First-principles data

- Zr8N3O2 (space group C2/m, no. 12), (110) slab, 16.5 Å thick: DFT (PBEsol) density of states within about 0.2 eV of the Fermi level 0.645 states/eV per atom
- CaYSeS (space group R3m, no. 160), (11-20) slab, 5.9 Å thick: HSE06 hybrid DFT density of states within about 0.2 eV of the Fermi level 0.334 states/eV per atom
- Sc4GaC2Bi (space group P-6m2): r2SCAN+D3(BJ) density of states within about 0.2 eV of the Fermi level 0.277 states/eV per atom
- HfRuGa (space group P-62m, no. 189), (10-10) slab, 6.1 Å thick: AM05 density of states within about 0.2 eV of the Fermi level 1.027 states/eV per atom
- BaRhCu2 (space group R3m, no. 160), (11-20) slab, 4.3 Å thick: DFT (PBEsol) density of states within about 0.2 eV of the Fermi level 0.606 states/eV per atom
- RuRh2Pd (space group P4/mmm, no. 123), (110) slab, 5.7 Å thick: mTASK (remark: doubtful) density of states within about 0.2 eV of the Fermi level 1.115 states/eV per atom
- Sc3FeGa3Sn2 (space group P-62m, no. 189), (10-10) slab, 18.0 Å thick: r2SCAN+rVV10 density of states within about 0.2 eV of the Fermi level 0.399 states/eV per atom
- CaY8 (space group I4/mmm, no. 139), (110) slab, 7.5 Å thick: r2SCAN meta-GGA density of states within about 0.2 eV of the Fermi level 2.171 states/eV per atom
- cobalt(II) selenide (space group R-3m, no. 166), 2D sheet, N = 4 layers: DFT-LDA density of states within about 0.2 eV of the Fermi level 0.956 states/eV per atom
- Ni6Zn2N (space group Fm-3m, no. 225), (111) slab, 8.3 Å thick: HSE06 hybrid DFT density of states within about 0.2 eV of the Fermi level 0.340 states/eV per atom
- ordered Sr0.5Ca2.5Zn2 (space group P4/mmm, no. 123), (110) slab, 10.4 Å thick: HSE06 hybrid DFT (remark: doubtful) density of states within about 0.2 eV of the Fermi level 0.781 states/eV per atom
- Hf6Sn2Ge (space group P-62m, no. 189), (10-10) slab, 19.6 Å thick: HSE06 hybrid DFT density of states within about 0.2 eV of the Fermi level 0.419 states/eV per atom
- ZrV2Te6 (space group C2/m, no. 12): r2SCAN meta-GGA density of states within about 0.2 eV of the Fermi level 0.534 states/eV per atom, spin polarisation near the Fermi level 49.02 %, largest spin moment on one atom 1.816 μB
- Fe5PtPdNi3 (space group P4mm), (110) surface, 3.7 Å film: DFT (PBEsol) density of states within about 0.2 eV of the Fermi level 1.078 states/eV per atom, spin polarisation near the Fermi level -61.08 %, largest spin moment on one atom 3.102 μB
- YFeSi (space group P4/nmm, no. 129), (100) slab, 8.0 Å thick: DFT (PBEsol) density of states within about 0.2 eV of the Fermi level 1.071 states/eV per atom, spin polarisation near the Fermi level -32.98 %, largest spin moment on one atom 1.061 μB
- Zr3Co2Cu3 (space group P-62m, no. 189), (10-10) slab, 5.7 Å thick: HSE06 hybrid DFT density of states within about 0.2 eV of the Fermi level 0.633 states/eV per atom
- Mn2Fe2Co (space group R3m), (11-20) surface, 3.6 Å film: HSE06 hybrid DFT density of states within about 0.2 eV of the Fermi level 0.240 states/eV per atom, spin polarisation near the Fermi level -9.52 %, largest spin moment on one atom 4.011 μB
- LuBiO2 (space group R-3m, no. 166): DFT (PBEsol) density of states within about 0.2 eV of the Fermi level 0.129 states/eV per atom
- Nb4AlGeC2 (space group P-6m2), (11-20) surface, 7.9 Å film: HSE06 hybrid DFT density of states within about 0.2 eV of the Fermi level 0.443 states/eV per atom
- Zr6IrCu5 (space group Cmmm), (010) surface, 20.4 Å film: HSE06 hybrid DFT density of states within about 0.2 eV of the Fermi level 0.764 states/eV per atom
- LaZn2As2 (space group P-3m1, no. 164), (11-20) slab, 8.5 Å thick: DFT (PBEsol) density of states within about 0.2 eV of the Fermi level 0.590 states/eV per atom
- Ta2Al (space group I4/mcm, no. 140), (101) slab, 5.9 Å thick: r2SCAN+SOC density of states within about 0.2 eV of the Fermi level 0.797 states/eV per atom
- CaIr2SiGe (space group P4/nmm, no. 129), (100) slab, 6.2 Å thick: r2SCAN meta-GGA density of states within about 0.2 eV of the Fermi level 0.490 states/eV per atom
- Fe2Co3 (space group R-3m, no. 166), (10-11) slab, 8.5 Å thick: optPBE-vdW (remark: not the ground state) density of states within about 0.2 eV of the Fermi level 1.117 states/eV per atom, spin polarisation near the Fermi level -54.48 %, largest spin moment on one atom 2.733 μB
- Ti2W3, slab model of the (0001) surface, film thickness ~9 Å, {111}-oriented with respect to the parent cubic axes, Al in place of the outermost Ti: v2-sregTM density of states within about 0.2 eV of the Fermi level 1.045 states/eV per atom
- MgPt3 (space group Pm-3m, no. 221), (111) slab, 11.3 Å thick: SCAN+rVV10 density of states within about 0.2 eV of the Fermi level 0.775 states/eV per atom
- TaWMo2P4 (space group P3m1, no. 156): vdW-DF3-opt1 density of states within about 0.2 eV of the Fermi level 0.418 states/eV per atom
- ScZrTe (space group P4/nmm, no. 129): r2SCAN+SOC density of states within about 0.2 eV of the Fermi level 0.645 states/eV per atom
- Ti3InS6 (space group R-3, no. 148), (11-20) slab, 5.8 Å thick: r2SCAN meta-GGA density of states within about 0.2 eV of the Fermi level 0.598 states/eV per atom
- Ta4MoCr (space group P4/mmm, no. 123), (110) slab, 4.5 Å thick: r2SCAN+rVV10 (remark: doubtful) density of states within about 0.2 eV of the Fermi level 1.112 states/eV per atom
- Co3Al (space group Fm-3m, no. 225): DFT-LDA density of states within about 0.2 eV of the Fermi level 1.402 states/eV per atom, mean Fermi velocity 1.780 10⁵ m/s, spin polarisation near the Fermi level -65.90 %, largest spin moment on one atom 1.553 μB
- SrGaSb (space group Pnma, no. 62), (110) slab, 8.3 Å thick: AM05 density of states within about 0.2 eV of the Fermi level 0.180 states/eV per atom